Simulation summary

Within r2SCAN meta-GGA, N diffusing through the bulk of bcc Ta (remark: this method missed its lab check) is found to have an energy of the substitutional N above the most stable state of N there of 2.77 eV and an energy of the interstitial N above the most stable state of N there of 0.00 eV.